Computed values

formula  symmetry  case  method  remark  eigenvalue of A(²⁹Si) closest to zero [MHz]  ²⁹Si hyperfine parameter A_2 (principal values ordered by magnitude) [MHz]  largest-magnitude principal component of A(²⁹Si) [MHz]
α-quartz SiO2  P3221  Hf on Si's site next to a vacancy of O, charge -1, spin 1/2, about C1 symmetry, nucleus: Si with 4 O at 1.58 to 1.63 Å, 3.23 Å from the atom with the most spin  HSE06  a lower, rearranged state exists; the isotropic part lacks core polarization  -11.1  -11.8  -14.0
β-Si3N4  P63/m  Cr on Si's site, charge -2, spin 2, about Cs symmetry, nucleus: Si with 4 N at 1.66 to 1.75 Å, 3.11 Å from the atom with the most spin, mean of 2 alike  HSE06  the isotropic part lacks core polarization  -7.55  -7.93  -9.62
diamond cubic Si  Fd-3m  vacancy–O complex (V_Si–O_i), charge +1, spin 1/2, about C2v symmetry, nucleus: Si with 4 Si at 2.35 to 2.38 Å, 3.63 Å from the atom with the most spin, mean of 2 alike  HSE06  the isotropic part lacks core polarization  -17.6  -19.1  -23.6
4H-SiC  P63mc  interstitial Ni, 4H polytype, charge +1, spin 1/2, about Cs symmetry, nucleus: Si with 4 C at 1.85 to 1.89 Å, 3.74 Å from the atom with the most spin  HSE06  the isotropic part lacks core polarization  8.09  8.38  8.87
zinc blende Si0.5Ge0.5  -  interstitial B, an ordered alloy, charge 0, spin 1/2, about Cs symmetry, nucleus: Si with 4 Ge at 2.32 to 2.41 Å, 2.32 Å from the atom with the most spin, mean of 2 alike  HSE06  this charge is never the stable one; the isotropic part lacks core polarization  -18.0  -19.4  -24.4